Simulation summary

With hybrid DFT (HSE06), we obtain for Ta5Cr2 in R-3m a DOS near EF (about ±0.2 eV) of 0.815 states/eV per atom.
With hybrid DFT (HSE06), we obtain for HfVCoSi2 in I-4m2 a theoretical energy gap of 0.00 eV.